Calculated properties

Crystal; Case; Method; Remark; Result
an isolated pair of neutral Ru and Pd atoms; lowest electronic state found, classical scattering by the repulsive part of the potential, by centre-of-mass energy; scalar-relativistic CCSD(T); "not checked against measurements; less sure, as one determinant describes the pair poorly"; "elastic momentum-transfer cross section Q_m at 100 eV 4.64 Å²; elastic momentum-transfer cross section Q_m at 300 eV 3.06 Å²; elastic momentum-transfer cross section Q_m at 1000 eV 1.81 Å²; elastic momentum-transfer cross section Q_m at 3000 eV 0.994 Å²"
an isolated pair of neutral In and Te atoms; lowest electronic state found, classical scattering by the repulsive part of the potential, by centre-of-mass energy; scalar-relativistic r2SCAN; not checked against measurements; "elastic momentum-transfer cross section Q_m at 100 eV 5.53 Å²; elastic momentum-transfer cross section Q_m at 300 eV 3.63 Å²; elastic momentum-transfer cross section Q_m at 1000 eV 2.07 Å²; elastic momentum-transfer cross section Q_m at 3000 eV 1.12 Å²"
isolated system of one neutral yttrium atom and one neutral platinum atom; energies in the center-of-mass system, classical scattering by the repulsive branch of the lowest state identified; scalar-relativistic CCSD(T); not checked against measurements; "elastic momentum-transfer cross section Q_m at 100 eV 4.95 Å²; elastic momentum-transfer cross section Q_m at 300 eV 3.32 Å²"
isolated system of one neutral tellurium atom and one neutral cesium atom; energies in the center-of-mass system, classical scattering by the repulsive branch of the lowest state identified; scalar-relativistic CCSD(T); not checked against measurements; "elastic momentum-transfer cross section Q_m at 100 eV 6.51 Å²; elastic momentum-transfer cross section Q_m at 300 eV 4.00 Å²"
isolated system of one neutral carbon atom and one neutral lanthanum atom; energies in the center-of-mass system, classical scattering by the repulsive branch of the lowest state identified; scalar-relativistic ωB97M-V; not checked against measurements; "elastic momentum-transfer cross section Q_m at 100 eV 2.91 Å²; elastic momentum-transfer cross section Q_m at 300 eV 1.69 Å²; elastic momentum-transfer cross section Q_m at 1000 eV 0.800 Å²; elastic momentum-transfer cross section Q_m at 3000 eV 0.353 Å²"
isolated system of one neutral aluminum atom and one neutral chlorine atom; energies in the center-of-mass system, classical scattering by the repulsive branch of the lowest state identified; scalar-relativistic MP2; not checked against measurements; "elastic momentum-transfer cross section Q_m at 100 eV 3.03 Å²; elastic momentum-transfer cross section Q_m at 300 eV 1.58 Å²; elastic momentum-transfer cross section Q_m at 1000 eV 0.717 Å²; elastic momentum-transfer cross section Q_m at 3000 eV 0.293 Å²"
isolated system of one neutral helium atom and one neutral chromium atom; energies in the center-of-mass system, classical scattering by the repulsive branch of the lowest state identified; scalar-relativistic LDA; not checked against measurements; "elastic momentum-transfer cross section Q_m at 100 eV 1.20 Å²; elastic momentum-transfer cross section Q_m at 300 eV 0.565 Å²; elastic momentum-transfer cross section Q_m at 1000 eV 0.219 Å²; elastic momentum-transfer cross section Q_m at 3000 eV 0.0720 Å²"
isolated system of one neutral tantalum atom and one neutral iridium atom; energies in the center-of-mass system, classical scattering by the repulsive branch of the lowest state identified; scalar-relativistic r2SCAN; not checked against measurements; "elastic momentum-transfer cross section Q_m at 100 eV 5.05 Å²; elastic momentum-transfer cross section Q_m at 300 eV 3.50 Å²; elastic momentum-transfer cross section Q_m at 1000 eV 2.15 Å²; elastic momentum-transfer cross section Q_m at 3000 eV 1.28 Å²"
isolated system of one neutral chromium atom and one neutral copper atom; energies in the center-of-mass system, classical scattering by the repulsive branch of the lowest state identified; scalar-relativistic LDA; not checked against measurements; "elastic momentum-transfer cross section Q_m at 100 eV 3.20 Å²; elastic momentum-transfer cross section Q_m at 300 eV 1.96 Å²; elastic momentum-transfer cross section Q_m at 1000 eV 1.04 Å²; elastic momentum-transfer cross section Q_m at 3000 eV 0.551 Å²"
isolated system of one neutral tin atom and one neutral antimony atom; energies in the center-of-mass system, classical scattering by the repulsive branch of the lowest state identified; scalar-relativistic MP2; not checked against measurements; "elastic momentum-transfer cross section Q_m at 100 eV 5.52 Å²; elastic momentum-transfer cross section Q_m at 300 eV 3.63 Å²"
an isolated pair of neutral Ca and Pb atoms; lowest electronic state found, classical scattering by the repulsive part of the potential, by centre-of-mass energy; scalar-relativistic LDA; not checked against measurements; "elastic momentum-transfer cross section Q_m at 100 eV 4.96 Å²; elastic momentum-transfer cross section Q_m at 300 eV 3.01 Å²; elastic momentum-transfer cross section Q_m at 1000 eV 1.61 Å²; elastic momentum-transfer cross section Q_m at 3000 eV 0.837 Å²"
isolated system of one neutral iron atom and one neutral nickel atom; energies in the center-of-mass system, classical scattering by the repulsive branch of the lowest state identified; scalar-relativistic MP2; "not checked against measurements; less sure, as one determinant describes the pair poorly; far from CCSD(T), as second order isn't enough"; "elastic momentum-transfer cross section Q_m at 100 eV 3.02 Å²; elastic momentum-transfer cross section Q_m at 300 eV 1.92 Å²; elastic momentum-transfer cross section Q_m at 1000 eV 1.05 Å²; elastic momentum-transfer cross section Q_m at 3000 eV 0.559 Å²"